First-principles data

According to MS1, Ge_{Ru} in orthorhombic RuB₂ (1 in 8) has a N(E) within ~0.4 eV of EF of 0.259 states/eV per atom. At the DFT-PBEsol level, Sr2Ca2SiGe3N4 in Pm shows a N(E) within ~0.4 eV of EF of 0.189 states/eV per atom. According to rMS-RPBEl, Zr_{Ti} (site 2 of 2) in Ti₃CrPt₁₂ in P4/mmm, #123 (1 in 6) has a N(E) within ~0.4 eV of EF of 0.569 states/eV per atom, a spin polarization ratio near the Fermi energy of 33.67 %, a M_tot per cell of 6.908 Bohr magnetons and a maximum local spin moment of 3.328 Bohr magnetons. According to DFT-PBEsol, a neutral Al vacancy (site 3 of 3) in Sr2MgAg3Al4 in P-4m2 (30-atom cell) has a N(E) within ~0.4 eV of EF of 0.522 states/eV per atom. At the DFT-HSE06 level, Ga_{Ti} in alpha-Ti (3.12% Ga) shows a N(E) within ~0.4 eV of EF of 0.673 states/eV per atom. According to TPSS, Hf₂RuAl₃ in R3̄m, #166 has a N(E) within ~0.4 eV of EF of 0.763 states/eV per atom. According to DFT-r2SCAN, VGa2O4 in Imma has a N(E) within ~0.4 eV of EF of 0.321 states/eV per atom and a maximum local spin moment of 2.230 Bohr magnetons. According to mBEEF, 6H-BaRuO3 in P63/mmc has a N(E) within ~0.4 eV of EF of 0.643 states/eV per atom.